Calculated properties

Experiment gives WO3 (P21/c) an electron mass of 0.9 m_e (298 K, approximate value). With revPBE, we obtain for ReO3-type WO3 (remark: doubtful) an average electron effective mass of 0.23 m_e.

With PBE+D3, we obtain for tetragonal In3GaAl2As6 [P-4m2] an average electron effective mass of 0.04 m_e.